| crystal | symmetry | theory | result |
|---|---|---|---|
| NiAlGe | P4/nmm | MACE-MPA-0 (machine-learned potential) | V/N 14.6 A^3/atom |
| Ag₂Mg₄Pd | R-3m | HSEsol+SOC | electronic density of states near the Fermi level (within about 0.2 eV) 0.321 states/eV per atom |